Simulation summary

formula, space group, functional, calculated Kane energy at the minimum direct band gap [eV]
Ga2TeSe2, I4_1md, r2SCAN meta-GGA, 0.15